Simulation summary

α-quartz SiO2 (P3221), Mg on Si's site next to Mg on Si's site, charge -2
functional: r²SCAN
Bader charge of O (one atom 1.3 Å from the defect's centre): -0.74 e
Bader charge of O (one atom 1.9 Å from the defect's centre): -0.92 e
Bader charge of O (one atom 2.0 Å from the defect's centre): -1.61 e
Bader charge of O (one atom 2.3 Å from the defect's centre): -1.57 e
Bader charge of O (one atom 2.6 Å from the defect's centre): -1.59 e
Bader charge of O (one atom 3.2 Å from the defect's centre): -1.59 e

monoclinic HfO2, Pb dopant on a Hf site, charge 0
functional: r²SCAN
Bader charge of O (mean over 2 atoms 2.1 Å from the defect's centre): -1.23 e
Bader charge of O (mean over 3 atoms 2.2 Å from the defect's centre): -1.27 e
Bader charge of O (one atom 2.3 Å from the defect's centre): -1.30 e
Bader charge of O (one atom 2.4 Å from the defect's centre): -1.31 e
Bader charge of Hf (one atom 3.3 Å from the defect's centre): 2.65 e
Bader charge of Hf (mean over 5 atoms 3.5 Å from the defect's centre): 2.65 e